First-principles data

We ran PET-MAD-S 1.6 (machine-learned potential) on rhombohedral ZnPb$_4$S$_5$ in R-3m and found that its mean atomic volume is 24.4 Å3/atom.